Calculated properties

According to r2SCAN+rVV10, the reaction O-H* + O-Sn(OMe)3* → (O)2Sn(OMe)2* + MeOH (later ligand exchange; following O-H* + Sn(OMe)4 → O-Sn(OMe)3* + MeOH; the grafted Sn is bonded to one O and one OH of the surface) on amorphous SiO2 surface with 4.1 OH groups per square nanometer (lateral cell size 1.45 nm²) (remark: one patch of a glass that a learned potential made; charges from the smooth valence density) has an atoms-in-molecules (Bader) charge on the reacting tin in the activated complex of 2.49 e.
At the r2SCAN+rVV10 level, the reaction Hf(NMe2)4 → Hf(NMe2)3* + NMe2* (dissociative adsorption) on uncovered rutile SnO2(110) (lateral cell area of 1.29 nm²) (remark: charge probably enters the slab's conduction band, so it's sensitive to the k-mesh and method; its electronic state is in doubt; sensitive to the slab's thickness; the saddle covers only a later part of the step) shows a net charge of the reacting Sn atom from Bader analysis of the transition state of 2.54 e, a net charge of the reacting O atom from Bader analysis of the transition state of -1.33 e, a net charge of the reacting Hf atom from Bader analysis of the transition state of 2.52 e and a net charge of the reacting N atom from Bader analysis of the transition state of -1.14 e.